Crystal	Symmetry	Case	Method	Remark	Result
orthorhombic Sb2Se3	-	interstitial W atom (W_{i})	DD-RSH-CAM	a lower state may be missing; the guest may have taken a host atom's site; spin-orbit coupling matters here, and is left out; less sure for a partly filled d or f shell; this method missed its lab check	transition level above valence band (+3/+2) 0.87 eV; transition level below conduction band (+3/+2) 0.50 eV; transition level above valence band (+2/-1) 1.00 eV; transition level below conduction band (+2/-1) 0.37 eV
AlN	-	Re dopant on an Al site (ReAl), N↑ − N↓ equivalent to 0 μB at q = 0 and 1 μB at q = -1, higher-lying local minimum at q = -1	r2SCAN meta-GGA	this method missed its lab check	transition level above valence band (0/-1) 4.06 eV; transition level below conduction band (0/-1) 0.85 eV
amorphous Ga2O3	-	108 O atoms, defect-free, quenched sample 5	r2SCAN meta-GGA	not checked against measurements; a learned potential made the glass	mean initial-state O 1s binding-energy shift (of the 6 bonded to 2 Ga, relative to the mean of all) -0.52 eV; mean initial-state O 1s binding-energy shift (of the 94 bonded to 3 Ga, relative to the mean of all) 0.01 eV; mean initial-state O 1s binding-energy shift (of the 8 bonded to 4 Ga, relative to the mean of all) 0.26 eV
gaseous SeOCl2	-	name: dichlorooxoselenium	G0W0@ωB97X-D3(BJ)//ωB97X-D3(BJ)	not checked against measurements	binding energy of occupied level 10 (counted from the highest, with levels of like energy grouped) 21.6 eV; binding energy of occupied level 11 (counted from the highest, with levels of like energy grouped) 25.9 eV; binding energy of occupied level 12 (counted from the highest, with levels of like energy grouped) 26.9 eV; binding energy of occupied level 13 (counted from the highest, with levels of like energy grouped) 31.8 eV
Co	P63/mmc	isolated 0.79 nm thick (0001) slab, 4 atomic planes, ordered array of 9.6 Cl adatoms per nm² on the upper surface, at 300 K, current flow in the [1-100] direction	r2SCAN on rescaled PBEsol geometries	not checked against measurements; a lower magnetic state may have been missed; the adsorbed atoms are so close that they probably repel and overlap	ballistic conductance per width (Fermi level shifted by -0.2 eV) 10.2 G₀/nm; ballistic conductance per width (Fermi level shifted by -0.1 eV) 10.5 G₀/nm; ballistic conductance per width (Fermi level shifted by +0.1 eV) 10.1 G₀/nm; ballistic conductance per width (Fermi level shifted by +0.2 eV) 11.4 G₀/nm
aqueous [Pb(H3SiO4)2(H2O)2]	-	seesaw, singlet, ligand bound by 2 O, protonated at O ×6; ligand, in any protonation state: silicate	B3LYP-D4/C-PCM with 12 explicit outer waters	-	mean bond length from Pb to the ligand's O 2.323 Å; mean bond length from Pb to water 2.639 Å; number of hydrogen bonds donated to the outer waters 5; number of hydrogen bonds accepted from the outer waters 5
gas-phase oxidative addition TaHCp2 + HBr → TaH2Cp2Br	-	-	r2SCAN-D4//ωB97X-D3(BJ)	the same calculation in ωB97M-V missed its lab check on transition metals' reaction enthalpies; strong spin-orbit coupling is left out	reaction enthalpy at 298 K -203.9 kJ/mol
(101) surface of α-cristobalite SiO2 with 4.9 Q³ silanols/nm²	-	band of the O-H stretch of weakly hydrogen-bonded OH bonded to Si (the higher in wavenumber of 2 such; 2 modes per cell) at the reacting site before the step O-H* + Si(nPr)Cl3 → O-SiCl3* + C3H8, cell area 1.6 nm²	r2SCAN+rVV10	such values missed their lab check in r2SCAN+rVV10; rough for a hydrogen-bonded group	anharmonic wavenumber (Morse estimate) 3582 cm-1